Computed values

Formula; Symmetry; System; Functional; Remark; Result
MnNi2; -; film, in (001) orientation,, about 11 Å thick ({100} on the underlying cubic axes), with Pd for the outermost Mn; r2SCAN; -; "density of states within about 0.2 eV of the Fermi level 0.830 states/eV per atom; spin polarisation near the Fermi level -58.61 %; largest spin moment on one atom 3.648 μB"
Ca2AsI; R-3m; F_{i} (q = 0), 28-atom cell; LAK; -; "calculated widest gap near the Fermi level 2.135 eV; calculated gap between filled and empty levels 0.000 eV"
FeCo3Sn4; Im-3m; -; WC; -; calculated band gap 0.00 eV
ordered Sn0.5Ge0.5HfBr6; C2/m; -; rev-vdW-DF2; doubtful; hole mass (harmonic mean over directions) 0.508 m_e
Lu2Ir2O7; Fd-3m; V_{O} (q = 0) (next to 2 Ir), 44-atom cell; r2SCAN; -; largest shift of a host atom 0.294 Å
HfGeO4; I41/amd; -; HSE06; -; calculated band gap 6.35 eV
BaCo2S3; Cmcm; Se_{S} (4-fold site), 1 in 12; BEEF-vdW; -; "density of states within about 0.4 eV of the Fermi level 0.944 states/eV per atom; spin polarisation near the Fermi level -6.84 %; net spin moment of the cell 14.13 μB; largest spin moment on one atom 1.518 μB"
MgHg2S3 (010) surface; Imm2; 12.3 Å film; HISS; -; calculated band gap 2.42 eV
Bi2OSF2; Pmc21; -; SevenNet-0+D3(BJ) (machine-learned potential); without LO-TO splitting; highest zone-center phonon 466 cm⁻¹
CuIn2AsS2 (100) surface; I-4m2; 6.1 Å film; r2SCAN+D3(BJ); doubtful; work function 4.54 eV
Sc2SbTe (11-20) surface; P63/mmc; 10.2 Å film; LDA; -; calculated band gap 0.00 eV
PtSnTa2Se8; P3m1; V_{Ta} (q = 0) (site 1 of 2), 36-atom cell, from the pure elements; r2SCAN; doubtful: it includes the strain energy of another functional's geometry; formation energy 3.26 eV